r2SCAN run on NiAs-type titanium arsenide finished: phonon-limited resistivity at 300 K = 33 μΩ cm
PBEsol run on Al₂GaTi [I4/mmm] finished: phonon-limited resistivity at 300 K = 10 μΩ cm
r2SCAN run on PbSc₂C MAX phase finished: phonon-limited resistivity at 300 K = 26 μΩ cm
r2SCAN run on Au₂K [Fd3̄m] finished: phonon-limited resistivity at 300 K = 23 μΩ cm
PBEsol run on NiSrSi₃ [I4mm] finished: phonon-limited resistivity at 300 K = 18 μΩ cm
r2SCAN run on Os₂LaSiP [I4mm] finished: phonon-limited resistivity at 300 K = 29 μΩ cm
PBEsol run on ordered LaNiAs₀.₅P₀.₅ [P6̄m2] finished: phonon-limited resistivity at 300 K = 37 μΩ cm
PBEsol run on BeMoB [P6̄m2] finished: phonon-limited resistivity at 300 K = 8 μΩ cm
PBEsol run on AlB2-type niobium diboride [P6/mmm] finished: phonon-limited resistivity at 300 K = 9 μΩ cm; vs expt.: resistivity = 32 μΩ cm (AlB2 type, 298 K)
r2SCAN run on NiMgAs [P4/nmm] finished: phonon-limited resistivity at 300 K = 34 μΩ cm
r2SCAN run on KHg2 [Imma] finished: phonon-limited resistivity at 300 K = 57 μΩ cm
PBEsol run on Hf₃NaP₄ [R3̄m] finished: phonon-limited resistivity at 300 K = 59 μΩ cm
r2SCAN run on Heusler InAg₂Li finished: phonon-limited resistivity at 300 K = 8 μΩ cm
r2SCAN run on HfIr2Zn [Fm-3m] finished: phonon-limited resistivity at 300 K = 8 μΩ cm
PBEsol run on SrGa4 [I4/mmm] finished: phonon-limited resistivity at 300 K = 18 μΩ cm
r2SCAN run on CoNiBe2 [Fm-3m] finished: phonon-limited resistivity at 300 K = 3 μΩ cm
PBEsol run on BaNi2P2 [I4/mmm] finished: phonon-limited resistivity at 300 K = 29 μΩ cm
r2SCAN run on Sc2PtZn [Fm-3m] finished: phonon-limited resistivity at 300 K = 29 μΩ cm
PBEsol run on Sn₂LaLi [Cmcm] finished: phonon-limited resistivity at 300 K = 45 μΩ cm
r2SCAN run on NaCl-type yttrium monoselenide finished: phonon-limited resistivity at 300 K = 39 μΩ cm
r2SCAN run on PdBaSb [P6₃/mmc] finished: phonon-limited resistivity at 300 K = 33 μΩ cm
PBEsol run on Nb₂CS MAX phase finished: phonon-limited resistivity at 300 K = 27 μΩ cm
PBEsol run on Zr₂CN [P4/mmm] finished: phonon-limited resistivity at 300 K = 13 μΩ cm
r2SCAN run on RhNiLaAs₂ [P4/nmm] finished: phonon-limited resistivity at 300 K = 49 μΩ cm
PBEsol run on Rh₂CsAs₂ [I4/mmm] finished: phonon-limited resistivity at 300 K = 22 μΩ cm
PBEsol run on InPd₅Se [P4/mmm] finished: phonon-limited resistivity at 300 K = 23 μΩ cm
PBEsol run on Ag₅MgCa [I4̄m2] finished: phonon-limited resistivity at 300 K = 7 μΩ cm
r2SCAN run on ScHfC2 [R-3m] finished: phonon-limited resistivity at 300 K = 9 μΩ cm
r2SCAN run on Au₅Mg [P6̄2m] finished: phonon-limited resistivity at 300 K = 6 μΩ cm
r2SCAN run on AlPtIrLi [F4̄3m] finished: phonon-limited resistivity at 300 K = 2 μΩ cm
PBEsol run on Al₂Os₂Si [I4/mmm] finished: phonon-limited resistivity at 300 K = 40 μΩ cm
r2SCAN run on Hf2Cd [I4/mmm] finished: phonon-limited resistivity at 300 K = 41 μΩ cm